Co-Pt compound Co2Pt (Pnma, #62) by mBEEF -> calculated band gap 0.0 eV
Mg-Pd-Bi compound Mg4Pd5Bi (P4/mmm, #123) by DFT (LDA) -> calculated band gap 0.0 eV
cadmium oxide CdO (I4/m, #87), (110) face, t_film = 12.8 Å by HISS -> calculated band gap 2.5 eV; vs measured: bulk CdO (phase not stated): band gap = 0.84 eV (100 K, indirect, thermoreflectance)
cadmium indium oxide Cd2In2O5 (R3m, #160), (11-20) face, t_film = 7.1 Å by hybrid DFT (HSE06) -> calculated band gap 1.9 eV
Au-Cu-Sn compound AuCu2Sn4 (R-3m, #166), (0001) face, t_film = 8.9 Å by DFT (PBEsol) -> calculated band gap 0.0 eV
AgGaO2 (Pna21), (100) surface, 13.6 Å film by hybrid DFT (HSE06) -> calculated band gap 1.4 eV; vs measured: bulk AgGaO2 (β, Pna21): band gap = 2.1 eV
Ag4SiO4 (P42/n, #86), (001) face, t_film = 7.0 Å by hybrid DFT (HSE06) -> calculated band gap 1.4 eV
Co4CuNi3P4 (I-42m) by DFT (r2SCAN) -> calculated band gap 0.0 eV
tin selenide Sn2Se3 (Pnma, #62), (010) face, t_film = 4.0 Å by DFT (r2SCAN) -> calculated band gap 2.3 eV
Mg2PtAg3O6, (010) film, about 14 Å thick ({11-20} on the underlying hexagonal axes), with Ba for the outermost Mg by DFT (LDA) -> calculated band gap 0.0 eV
ordered Mg0.5Hg0.5S (Pmc21, #26), (010) face, t_film = 14.0 Å by HSEsol -> calculated band gap 2.3 eV
iron germanide Fe2Ge, (110)-oriented film, thickness ~11 Å, Co replacing the outermost Fe atoms by HISS -> calculated band gap 0.0 eV